Computed values

[LAK on r2SCAN geometries] a-InGaZnO (In:Ga:Zn = 4:2:3), H atom (neighbours Zn at 1.68 Å (which has 3 O), Zn at 1.70 Å (3 O); nearest O at 2.69 and 2.73 Å) at an O vacancy holding one H (charge 0; as H on metal; the missing O was bonded to 1 In, 1 Ga and 2 Zn; nearest metals Zn at 1.8 Å, Ga at 1.9 Å, Zn at 2.1 Å, In at 2.6 Å and Zn at 3.3 Å) (remark: not checked against measurements; a learned potential made the glass; it may ionize in a larger cell; this form is never the stable one in HSE06): A_iso(¹H) = 100 MHz, principal hyperfine parameter A_ii of ¹H (smallest in magnitude) = 97.0 MHz, ¹H HFCC (intermediate-magnitude principal component) = 98.0 MHz, principal ¹H hyperfine coupling constant of greatest magnitude = 104 MHz
[HSE06 on r2SCAN geometries] a-InGaZnO (In:Ga:Zn = 1:1:2), H atom (neighbours Ga at 1.66 Å (which has 4 O), In at 2.17 Å (4 O); nearest O at 2.38 and 2.51 Å) at an O vacancy with one H 2.2 Å away (charge 0; as H on metal; the missing O was bonded to 2 Ga and 1 Zn; the metals nearest to the vacant site are Ga at 1.9 Å, Zn at 2.5 Å, Ga at 2.7 Å, Zn at 3.1 Å and Zn at 3.2 Å) (remark: not checked against measurements; a learned potential made the glass; this form is never the stable one in HSE06): A_iso(¹H) = 13.2 MHz, principal hyperfine parameter A_ii of ¹H (smallest in magnitude) = 11.2 MHz, ¹H HFCC (intermediate-magnitude principal component) = 11.3 MHz, principal ¹H hyperfine coupling constant of greatest magnitude = 17.0 MHz
[HSE06 on r2SCAN geometries] amorphous InGaZnO4 of low density (5.53 g/cm³), H atom (neighbours Ga at 1.66 Å (which has 3 O), In at 2.17 Å (3 O), In at 2.34 Å (5 O); nearest O at 2.54 and 2.73 Å) at an O vacancy holding one H (charge 0; as H on metal; the missing O was bonded to 2 In, 1 Ga and 1 Zn; nearest metals Ga at 1.8 Å, In at 2.0 Å, In at 2.5 Å, Zn at 2.6 Å and In at 3.2 Å) (remark: not checked against measurements; a learned potential made the glass; this form is never the stable one in HSE06): A_iso(¹H) = 94 MHz, principal hyperfine parameter A_ii of ¹H (smallest in magnitude) = 86.0 MHz, ¹H HFCC (intermediate-magnitude principal component) = 88.0 MHz, principal ¹H hyperfine coupling constant of greatest magnitude = 106 MHz
[LAK on r2SCAN geometries] a-Ga2O3, H atom (neighbours Ga at 1.66 Å (which has 4 O), Ga at 2.15 Å (4 O); nearest O at 2.47 and 2.52 Å) at an O vacancy holding one H (charge 0; as H on metal; the missing O was bonded to 3 Ga; nearest metals Ga at 2.0 Å, Ga at 2.1 Å, Ga at 2.1 Å, Ga at 3.0 Å and Ga at 3.2 Å) (remark: not checked against measurements; a learned potential made the glass; this form is never the stable one in HSE06): A_iso(¹H) = 2.6 MHz, principal hyperfine parameter A_ii of ¹H (smallest in magnitude) = 1.2 MHz, ¹H HFCC (intermediate-magnitude principal component) = 1.5 MHz, principal ¹H hyperfine coupling constant of greatest magnitude = 5.2 MHz
[HSE06 on r2SCAN geometries] a-InGaZnO (In:Ga:Zn = 2:1:1), H atom (neighbours Ga at 1.57 Å (which has 3 O), Ga at 1.99 Å (4 O); nearest O at 2.46 and 2.49 Å) at an O vacancy with one H 2.4 Å away (charge 0; as H on metal; the missing O was bonded to 1 In and 2 Ga; the metals nearest to the vacant site are In at 1.8 Å, In at 2.4 Å, Ga at 2.6 Å, Zn at 3.0 Å and Ga at 3.5 Å) (remark: not checked against measurements; a learned potential made the glass; this form is never the stable one in HSE06): A_iso(¹H) = 37 MHz, principal hyperfine parameter A_ii of ¹H (smallest in magnitude) = 33.0 MHz, ¹H HFCC (intermediate-magnitude principal component) = 34.4 MHz, principal ¹H hyperfine coupling constant of greatest magnitude = 43.5 MHz
[DFT (r2SCAN)] a-InGaZnO (In:Ga:Zn = 1:3:2), H atom (neighbours Ga at 1.69 Å (which has 3 O), Ga at 1.73 Å (3 O); nearest O at 2.63 and 2.64 Å) at an O vacancy holding one H (charge 0; as H on metal; the missing O was bonded to 1 In and 2 Ga; nearest metals Ga at 1.8 Å, Ga at 2.0 Å, In at 2.4 Å, Zn at 3.3 Å and In at 3.6 Å) (remark: not checked against measurements; a learned potential made the glass; this form is never the stable one in HSE06): A_iso(¹H) = 18 MHz, principal hyperfine parameter A_ii of ¹H (smallest in magnitude) = 14.4 MHz, ¹H HFCC (intermediate-magnitude principal component) = 15.2 MHz, principal ¹H hyperfine coupling constant of greatest magnitude = 24.5 MHz
[DFT (r2SCAN)] amorphous indium-gallium oxide (1:1 In:Ga), H atom (neighbours Ga at 1.63 Å (which has 3 O), In at 1.99 Å (4 O); nearest O at 2.45 and 2.65 Å) at an O vacancy holding one H (charge 0; as H on metal; the missing O was bonded to 1 In and 2 Ga; nearest metals In at 2.1 Å, Ga at 2.1 Å, Ga at 2.2 Å, Ga at 3.1 Å and In at 3.4 Å) (remark: not checked against measurements; a learned potential made the glass; this form is never the stable one in HSE06): A_iso(¹H) = 24.7 MHz, principal hyperfine parameter A_ii of ¹H (smallest in magnitude) = 22.3 MHz, ¹H HFCC (intermediate-magnitude principal component) = 22.9 MHz, principal ¹H hyperfine coupling constant of greatest magnitude = 28.9 MHz
[DFT (r2SCAN)] amorphous indium-zinc oxide (1:2 In:Zn), H that isn't a hydroxyl's at an O vacancy holding one H (charge 0; with one electron trapped on metals) (remark: not checked against measurements; a learned potential made the glass; such forms are almost never the stable ones; most sites may ionize in a larger cell): mean value of the isotropic ¹H hyperfine parameter over 9 sites = 34 MHz, isotropic part of the hydrogen-1 hyperfine tensor (lowest of 9 sites) = 9.0 MHz, maximum ¹H Fermi contact term among 9 sites = 138 MHz, standard deviation (1σ) of the ¹H isotropic hyperfine coupling constant over 9 sites = 40 MHz